formula; symmetry; case; method; remark; result
Cu₇Ag₂; P3̄1m; -; GGA-PBEsol; -; bulk modulus B 153 GPa
Sr₂YInTe₄; P2/m; -; GGA-PBEsol; -; "arithmetic mean of the Voigt and Reuss shear moduli 21.58 GPa; modulus of elasticity (Hill average) 53.99 GPa; Poisson's ratio (Hill) 0.251; longitudinal wave velocity of the polycrystalline aggregate 3.444 km s⁻¹; transverse elastic wave velocity in the polycrystal 1.986 km s⁻¹; ΘD (elastic) 203.2 K"
HgMg₂Zn₂SeTe₄; Cm; -; optPBE-vdW; -; calculated direct band gap 0.315 eV
Ni2CuIn5; Imm2; -; SevenNet-l3i5 (machine-learned potential); -; average volume per atom 20.5 Å^3/atom
KAu₂PO₄; I4̄2m; in the KAg₂PO₄ lattice; HSE; doubtful; calculated band gap Eg 0.78 eV
Y2ZnIn; Imm2; -; HSE12; doubtful: it includes the strain energy of another functional's geometry; ΔE relative to P4/mmm 111.0 meV atom⁻¹
Mn3NiAl4; Pmmm; -; PET-OMat-S (machine-learned potential); without LO-TO splitting; highest phonon wavenumber at q = 0 (without LO–TO splitting) 377 cm-1
tetragonal strontium tin oxide; -; -; DFT-LDA; -; "energy at which optical absorption first reaches 10 per micrometre 3.573 eV; 589 nm reflectivity 14.04 %; refractive index at 589 nm 2.199; k at 589 nm 0.000; refractive index at 193 nm 2.539; k at 193 nm 0.709"
Zr₃Pt₂NiGe₃; P3m1; +1% (112̄0) biaxial strain, out-of-plane dimension fixed; r2SCAN+SOC; -; "directionally averaged hole effective mass (harmonic mean) 0.459 m_e; energy difference ΔE with respect to the unstrained lattice 4.044 meV atom⁻¹; mean in-plane stress σ∥ (positive = tensile) 3.390 GPa"
AlScGe2O7; C2; -; MACE-MPA-0+D3(BJ) (machine-learned potential); -; lowest zone-centre optic mode frequency (negative when imaginary) 43.68 cm-1
BaPd₂Te₄; P2₁/m; -; HSE; -; avg. 1NN shell distance (Te site) 2.645 Å
InGa4AlN6; P3; -0.5% uniaxial strain along [0001]; GGA-PBEsol; -; calculated direct band gap 1.787 eV